First-principles data

BaLaMnS4 [Cmcm, No. 63] was studied in r2SCAN, where its Ba 5p electron count per atom (filled states) equals 6.0, its barium 5p band centre (filled states only, Fermi level at zero) equals -12.48 eV, its La 5d electron count per atom (filled states) equals 1.6, its La 4f electron count per atom (filled states) equals 0.2, its lanthanum 4f band centre (filled states only, Fermi level at zero) equals -1.99 eV and its Mn 3d electron count per atom (filled states) equals 5.3.
Within r2SCAN, Sc4PdGa3 [P4/mmm] is found to have a mean atoms-in-molecules (AIM) charge on Sc of 1.45 e, a mean atoms-in-molecules (AIM) charge on Pd of -1.68 e and a mean atoms-in-molecules (AIM) charge on Ga of -1.37 e.
AuInPtZr [F-43m, No. 216] was studied in HSE06, where its calculated bandgap energy equals 0.00 eV.
UOS [P4/nmm] was studied in r2SCAN, where its magnitude of the U spin magnetic moment with spin-orbit coupling equals 1.59 μB and its total spin moment M_spin with spin–orbit coupling (SOC) equals 1.88 μB per formula unit.
CrMoVW [F-43m, No. 216] was studied in r2SCAN, where its mean atoms-in-molecules (AIM) charge on V equals 0.78 e, its mean atoms-in-molecules (AIM) charge on W equals -0.53 e, its mean atoms-in-molecules (AIM) charge on Mo equals -0.38 e and its mean atoms-in-molecules (AIM) charge on Cr equals 0.13 e.
In3Rh4Zr2 [C2/m, No. 12] was studied in r2SCAN, where its lightness (L*) equals 77, its a* equals -2, its CIELAB b* equals 2 and its CIE 1976 a,b chroma equals 3.
Within r2SCAN, V3Sb2S6 [P63/mcm] is found to have a main component Vzz of the EFG tensor at Sb of 28.5 ×10²¹ V/m², a (Vxx − Vyy)/Vzz at the Sb site of 0.02, a Sb quadrupolar coupling magnitude of 374 MHz, a Sb NQR frequency ν_NQR (highest line) of 112 MHz, a main component Vzz of the EFG tensor at V of -4.16 ×10²¹ V/m² and a (Vxx − Vyy)/Vzz at the V site of 0.49.
Within r²SCAN+rVV10, C4H4IN3 [Cmce, No. 64] is found to have a ΔE(VB1–VB2) of 0.00 eV.
Within r²SCAN+rVV10, C5H9LuN2O8 [C2221, No. 20] is found to have an average QTAIM atomic volume of N of 17.2 Å³, an average QTAIM atomic volume of H of 4.5 Å³, an average QTAIM atomic volume of Lu of 11.4 Å³, an average QTAIM atomic volume of C of 6.4 Å³ and an average QTAIM atomic volume of O of 15.0 Å³.
Within r²SCAN+U, KNpF5 [C2/c] is found to have a dNN(Np–F) of 2.11 Å and a dNN(K–F) of 2.59 Å.
CaPd8Ga4 [I4/mmm] was studied in r2SCAN, where its free-carrier plasma energy without interband screening equals 4.33 eV, its minimum unscreened ħω_p over polarizations equals 4.24 eV, its −Re(ε)/Im(ε) at a wavelength of 633 nm equals 0.42, its solar absorptance αs (opaque) equals 35 %, its visible light transmission (VLT) through a 10 nm film equals 28 % and its width of the hyperbolic frequency range equals 0.00 eV.
Within r2SCAN, HgMn4PaS8 [R3m, No. 160] is found to have a mean atoms-in-molecules (AIM) charge on Hg of 0.61 e, a mean atoms-in-molecules (AIM) charge on Mn of 1.30 e, a mean atoms-in-molecules (AIM) charge on Pa of 2.37 e and a mean atoms-in-molecules (AIM) charge on S of -1.02 e.
Within r2SCAN, La4Pt3Te [P63/mmc, No. 194] is found to have a volume of 29.2 Å³ per atom.
Ag2F6MgNi [Fm-3m, No. 225] was studied in r²SCAN+U, where its dNN(Mg–F) equals 1.95 Å, its dNN(Ni–F) equals 1.98 Å and its dNN(Ag–F) equals 2.78 Å.
In the lab, ZnS (F-43m) shows a refractive index of 2.26 (infrared ATR material). In the lab, ZnS (phase not stated) shows an electronic permittivity of 5.13 (single crystal, square of refractive index extrapolated to long wavelength, prism refraction). In the lab, ZnS (wurtzite, P63mc) shows a size of the birefringence of 0.02. 30R-zinc sulfide [R3m, No. 160] was studied in r²SCAN shifted to the HSE06 gap, where its n∞ equals 2.28, its ε∞ equals 5.21, its refractive index at 589 nm equals 2.37, its long-wavelength birefringence equals 0.004, its birefringence Δn at 589 nm equals 0.004 and its Vd equals 20.
C2CoTb [Amm2, No. 38] was studied in r2SCAN, where its average QTAIM atomic volume of Tb equals 14.7 Å³, its average QTAIM atomic volume of Co equals 12.3 Å³ and its average QTAIM atomic volume of C equals 10.5 Å³.